DFT results

## organosilicate glass (SiCOH) with two methyl groups to three Si (modelled as Si27C18O45H54), one NH3 molecule, at one cell's lowest site, centred 2.44 Å from the nearest atom of the undisturbed glass, closest contact H to H 2.39 Å, at rest
r2SCAN+rVV10 results
remark: the glass is a bond-switching model
net Bader charge on the molecule: 0.02 e
max. bond length (molecule): 1.020 angstrom
largest shift in position of a host atom: 0.24 angstrom
distortion energy of the glass matrix: 0.03 eV